DFT results

Calculations on ScMg4Cu5 (P4/mmm, #123) with DFT-r2SCAN yield a V/N of 15.6 Å3/atom.